Simulation summary

amorphous In-Ga-Zn oxide (In:Ga:Zn = 1:4:1), O atom (neighbours Ga at 1.82 Å (which has 3 O), Ga at 1.84 Å (4 O); 2.78 Å from the defect) at an O vacancy (charge 0; the missing O was bonded to 1 In and 2 Ga; nearest metals Ga at 1.6 Å, Ga at 1.7 Å, In at 2.0 Å, Ga at 3.0 Å and Ga at 3.3 Å)
functional: LAK ΔSCF on r²SCAN geometries
remark: not checked against measurements; a learned potential made the glass
core-electron binding energy shift ΔCEBE of O 1s from the O mean in the defect-free film: -0.44 eV

the reaction SiH2F2* → SiH2F* + F* on Si-terminated C54-TiSi2(111)
functional: RPBE//rev-vdW-DF2
remark: the reactant is unbound in this method, so this means little
forward barrier Ea,fwd, referenced to the adsorbed reactant: 0.83 eV

AuAl2 (space group Fm-3m), interstitial Al
functional: LAK + defect scattering theory
remark: not checked against measurements; spin-orbit coupling would change it
specific residual resistivity (dilute limit): 2.17 μΩ cm per at.%

monoclinic HfO2 (space group P21/c), interstitial H next to interstitial N, net spin 0 μB at charge +2 and 1 μB at charge +1, in a metastable form at charge +2
functional: r²SCAN
remark: a lower electronic state was found; one charge is never the lowest (negative U); one vibration describes it poorly; from an extrapolated curve; such values missed their lab check
dimensionless Huang–Rhys coupling constant S for the defect relaxing in charge state +1 from its charge +2 geometry: 140

amorphous InGaZnO₄ quenched at 3 K/ps, O atom (bonded to 2 In, 1 Ga and 1 Zn at 1.85 to 2.51 Å), non-defective cell, melt-quench realization 3
functional: LAK on r²SCAN geometries
remark: such values missed their lab check; a learned potential made the glass; the sign means little, as η is near 1
NQCC C_Q for ¹⁷O: -3.61 MHz

amorphous SiO2 with 4.1 OH per nm², reaction O-H* + Ru(EtCp)2 → O-Ru(EtCp)* + EtCpH (Ru(EtCp)2 = bis(ethylcyclopentadienyl)ruthenium) at a full inhibitor layer of (3-aminopropyl)triethoxysilane (bound by APTES + H* → SiC7H18NO2* + C2H6O; 1.4 per nm²), 1.45 nm² cell, gas at 10 Pa
functional: transition-state theory on ωB97M-V//r²SCAN+rVV10
remark: not checked against measurements; an unconfirmed saddle; one patch of a glass that a learned potential made; the separated products may be too high; the slab has a lower form; with estimated vibrations
log10 of the net rate per site in s⁻¹ at 150 °C, ignoring competing reactions: -27.5
log10 of the net rate per site in s⁻¹ at 250 °C, ignoring competing reactions: -22.9
log10 of the net rate per site in s⁻¹ at 350 °C, ignoring competing reactions: -19.7

wurtzite GaN with 16.7% La on the cation sublattice, (0001) thin film under +1% biaxial strain, one quasirandom Ga₄₀La₈N₄₈ supercell, monodomain state
functional: DFT-LDA
remark: not checked against measurements
e33: 1.17 C/m2
e31: -0.51 C/m2
e15: -0.43 C/m2
e31,f: -0.94 C/m2

SiO₂-on-Si₃N₄ structure, O atom (bonded to 2 Si at 1.65 to 1.67 Å with an angle of 140°; 2.4 Å from the defect's centre; 2.7 Å into the amorphous SiO2 from the interface) at an O vacancy (charge 0; 4.0 Å into the amorphous SiO2 from the interface) in a stack
functional: PBEsol ΔSCF on HSE06 geometries
remark: atoms' shifts narrowly missed their lab check; one small model of the interface
O 1s XPS peak shift toward higher binding energy from the average position inside the amorphous SiO₂ before the defect is introduced: -0.25 eV
ΔE_init(O 1s) relative to the mean binding energy inside defect-free a-SiO₂: 0.28 eV
ΔBE(O 1s), final-state component, w.r.t. avg. BE inside defect-free a-SiO₂: -0.53 eV

gas-phase dissociative electron attachment e⁻ + ZnMeF → ZnF⁻ + CH3
functional: B2GP-PLYP-D3(BJ)//ωB97X-D3(BJ)
remark: not checked against measurements
thermodynamic energy threshold E_thr at 0 K: 1.28 eV

elemental rhodium (space group Fm3̄m, #225), free-standing (111) slab, 1.1 nm thick,, 5 atomic layers thick, [101̄] transport direction, T = 300 K
functional: PBEsol + non-self-consistent spin-orbit coupling on rescaled r²SCAN geometries
remark: not checked against measurements; functionals differ widely on its moments
ballistic conductance per unit width: 26.3 G₀/nm
ballistic conductance per unit cross-sectional area: 1.86 ×10¹⁵ S/m²
ballistic conductance per area normalized to the bulk value: 0.817
σ/σ_bulk in the constant relaxation time approximation with τ = τ_bulk: 0.650

ferroelectric lithium metatantalate, Zr_{Ta}
functional: r²SCAN with HSE06 band edges
remark: a further charge may be stable; this method missed its lab check
highest stable defect charge state: 3 e
lowest thermodynamically stable charge state: -1 e

gas-phase reaction Ga(OMe)3 + NH3 → Ga(NH2)(OMe)2 + MeOH
functional: PBE0-D3(BJ)
remark: not checked against measurements
298 K reaction enthalpy: 10.9 kJ/mol
ΔS_rxn at 298 K and 1 bar: 18 J/(mol K)

bare (111) face of copper, reaction CoCp2 → C10H9Co* + H* (by C-H scission; CoCp2 = bis(cyclopentadienyl)cobalt) at a full inhibitor layer of butanethiol (bound by BuSH → C4H9S* + ½ H2; 6.1 per nm²), less one molecule per cell,, 1.48 nm² supercell
functional: optB88-vdW//r²SCAN+rVV10
remark: not checked against measurements
ΔETS (vs. separated reactants): 1.68 eV
activation barrier relative to the adsorbed state: 2.37 eV
shift of the transition-state energy by the inhibitor, inhibited less uninhibited surface, each at its best site: 1.67 eV
E(adsorbed products) − E(separated reactants): 1.05 eV

gas-phase dissociative electron attachment e⁻ + TiCp(NMe2)3 → Ti(NMe2)3⁻ + Cp
functional: B2GP-PLYP-D3(BJ)//ωB97X-D3(BJ)
remark: not checked against measurements; a ground state's spin is unsure
thermodynamic energy threshold E_thr at 0 K: 3.79 eV

C–Ne pair (neutral atoms, isolated), state: lowest found, energy reference: free atoms
functional: scalar-relativistic Hartree-Fock
remark: not checked against measurements
energy relative to the separated atoms at R = 0.3 Å: 670.6 eV
energy relative to the separated atoms at R = 0.35 Å: 478.7 eV
energy relative to the separated atoms at R = 0.4 Å: 342.8 eV
energy relative to the separated atoms at R = 0.45 Å: 246.6 eV
energy relative to the separated atoms at R = 0.5 Å: 178.7 eV
energy relative to the separated atoms at R = 0.6 Å: 96.83 eV

diamond (carbon), Hf_{C}, charge-neutral
functional: GGA-PBEsol
remark: from a small supercell, whose images affect the defect strongly
on-site IFC of Hf (softest axis): 24.1 eV/Å²
middle eigenvalue of the on-site force-constant matrix of Hf: 68.3 eV/Å²
maximum principal value of the onsite force-constant tensor Φii of the hafnium atom: 68.3 eV/Å²

amorphous In-Ga-Zn oxide (In:Ga:Zn = 1:3:2), In atom (with a share of the trapped electrons; neighbours O at 2.14 and 2.43 Å; nearest metal Ga at 3.01 Å; 2.57 Å from the defect) at interstitial H (charge -1; as a hydroxyl; nearest metals Ga at 2.4 Å, Ga at 2.4 Å, In at 2.6 Å, In at 2.6 Å and Ga at 3.0 Å)
functional: HSE06 ΔSCF on r²SCAN geometries
remark: not checked against measurements; a learned potential made the glass; it may ionize in a larger cell; metals trap two of the electrons, and in HSE06 such forms are almost never as stable as charge +1; without the cell's charged background, about 0.2 eV higher per unit of positive charge
core-electron binding energy shift ΔCEBE of In 3d from the In mean in the defect-free film: -0.64 eV

surface reaction ZnF(ads) → Zn(ads) + F(ads) on Ru(0001)
functional: harmonic transition-state theory on RPBE//rev-vdW-DF2
log10 of the forward rate coefficient in s⁻¹ at 200 °C: 5.1
log10 of the forward rate coefficient in s⁻¹ at 300 °C: 6.3
log10 of the forward rate coefficient in s⁻¹ at 400 °C: 7.2
log10 kb (s⁻¹ per site, unit coverages) at 300 °C: 11.1

Cu_Ru in RuAl(100) (Al-terminated, site depth 4.3 Å)
functional: RPBE on rescaled rev-vdW-DF2 geometries
remark: the same calculation in rev-vdW-DF2 missed its lab check on pure metals
Cu-for-Ru substitution energy vs. solid copper and ruthenium: 0.20 eV

a-GaZnO (Ga:Zn = 2:1), O atom (bonded to 1 Ga and 3 Zn; 3.64 Å from the defect) at an O vacancy (charge +2; the missing O was bonded to 2 Ga and 2 Zn; nearest metals Ga at 1.8 Å, Zn at 2.3 Å, Zn at 2.6 Å, Ga at 2.6 Å and Zn at 3.0 Å)
functional: r²SCAN
remark: not checked against measurements; a learned potential made the glass; includes a lasting rearrangement of the glass; without the cell's charged background, about 0.2 eV higher per unit of positive charge; with the core hole its sign may differ
ΔEB(O 1s, initial state) with respect to the pristine-film O average: 0.15 eV
defect-induced initial-state shift in the O 1s binding energy of the same atom: 0.43 eV

gaseous RhOCl2⁺, triplet, cation of: dichlorooxorhodium
functional: ωB97X-D3(BJ)
remark: a ground state's spin is unsure
harmonic vibrational frequency of mode 1 of 6 (ascending order): 74 cm-1
harmonic vibrational frequency of mode 2 of 6 (ascending order): 108 cm-1
harmonic vibrational frequency of mode 3 of 6 (ascending order): 230 cm-1
harmonic vibrational frequency of mode 4 of 6 (ascending order): 450 cm-1
harmonic vibrational frequency of mode 5 of 6 (ascending order): 512 cm-1
harmonic vibrational frequency of mode 6 of 6 (ascending order): 1026 cm-1

Al₂O₃/Al₀.₂₅Ga₀.₇₅N(0001) interface, O atom (bonded to 3 Al at 1.83 to 1.90 Å; 2.5 Å from the defect's centre; 1.3 Å into the amorphous Al2O3 from the interface at the N face (000-1) of Al0.25Ga0.75N) at an O vacancy (charge 0; 3.2 Å into the amorphous Al2O3 from the interface at the N face (000-1) of Al0.25Ga0.75N) in a stack
functional: r²SCAN ΔSCF on HSE06 geometries
remark: atoms' shifts narrowly missed their lab check; one small model of the interface; the glass has partly ordered
O 1s XPS peak shift toward higher binding energy from the average position inside the amorphous Al₂O₃ before the defect is introduced: 0.23 eV

antipolar Pbca polymorph of Hf₀.₅Zr₀.₅O₂ containing 6.25% scandium in its cation sublattice and 3.12% fluorine in its anion sublattice, zero external stress, random alloy modelled by one Hf₁₅Zr₁₅Sc₂O₆₂F₂ SQS
functional: HSE06 on r²SCAN+rVV10 geometries
remark: not checked against measurements
energy difference from the polar Pca2_1 phase, E − E(Pca2_1): -9.1 meV per formula unit

wurtzite GaN (0001) slab model (space group P63mc, 5 cation layers, no substrate), no adsorbates
functional: r²SCAN on r²SCAN+rVV10 geometries
remark: not checked against measurements; unsure, as the film's gap is nearly or fully closed in r2SCAN+rVV10; includes the effect of the field from its faces' net charge; it may have no barrier to the lower form; only metastable
surface excess energy per unit area relative to the parent crystal, averaged over both sides: 3.241 J m⁻²
E − E_bulk(wurtzite, P63mc): 710.8 meV per cation

gaseous LuBr2, name: lutetium dibromide
functional: binary-encounter-Bethe (BEB) theory on Hartree-Fock orbitals with an ωB97M-V threshold
remark: not checked against measurements; Hartree-Fock's electronic state may differ from DFT's
total electron-impact ionization cross section at 50 eV: 12.0 Å²
total electron-impact ionization cross section at 70 eV: 12.2 Å²
total electron-impact ionization cross section at 100 eV: 11.5 Å²
total electron-impact ionization cross section at 200 eV: 8.87 Å²
total electron-impact ionization cross section at 500 eV: 5.33 Å²
total electron-impact ionization cross section at 1000 eV: 3.37 Å²

interstitial Ru in amorphous Al₂SiO₅, defect charge +3, EF at mid-gap, mean over cells (lowest-energy site in each)
functional: DD-PBE0 on r²SCAN geometries
remark: not checked against measurements; a learned potential made the glass
solution energy with a gas-phase Ru atom as reference: -1.06 eV

gas-phase dissociative electron attachment e⁻ + WCp(CO)2(NO) → WCp(CO)2⁻ + NO
functional: r²SCAN-D4//ωB97X-D3(BJ)
remark: not checked against measurements; a ground state's spin is unsure
thermodynamic energy threshold E_thr at 0 K: 2.69 eV

indium monophosphide, Ga_{In}, neutral, defect concentration 1 × 10²⁰ cm⁻³
functional: r²SCAN + T-matrix and Boltzmann transport
remark: this method missed its lab check
average inverse relaxation time for phonon-defect scattering at 0.5 THz: 0.015 ns⁻¹
average inverse relaxation time for phonon-defect scattering at 1 THz: 0.36 ns⁻¹
average inverse relaxation time for phonon-defect scattering at 1.5 THz: 3.8 ns⁻¹
average inverse relaxation time for phonon-defect scattering at 2 THz: 21 ns⁻¹
average inverse relaxation time for phonon-defect scattering at 3 THz: 71 ns⁻¹

monoclinic zirconium(IV) oxide, S_{O}, O site type: 3 × Zr at mean 2.09 Å, spin polarization 0 μB at q = +6 and 1 μB at q = +5, metastable minimum used for q = +5
functional: DD-r²SCAN
remark: it has rearranged away from the named sites; one charge is never the lowest (negative U); an unsure charge correction
(6+/5+) charge transition level above the VBM: 4.45 eV
(6+/5+) charge transition level below the CBM: 1.56 eV

clean Si(001)-(2×1) surface, reaction SiH3CH3(g) → SiH2CH3* + H* (dissociative adsorption) at the two atoms of one dimer (bare Ge and bare Ge), 2.36 nm² surface cell
functional: r²SCAN+rVV10
bond distance of the new Si-Ge bond in the product state: 2.38 Å
bond distance of the new H-Ge bond in the product state: 1.54 Å

Σ3 [11̄0] asymmetric tilt grain boundary with (331)/(5 5 11) boundary planes in fcc Al
functional: GGA-PBEsol
remark: the same calculation in r2SCAN missed its lab check
grain boundary formation energy: 0.232 J m⁻²

monoclinic (P21/c) ZrO2 with La on 6.25% of the cation sites and Ta on 6.25% of the cation sites, stress-free, one quasi-random Zr28La2Ta2O64 cell
functional: HSE06 on r²SCAN+rVV10 geometries
remark: not checked against measurements
calculated band gap (counting any defect levels): 5.10 eV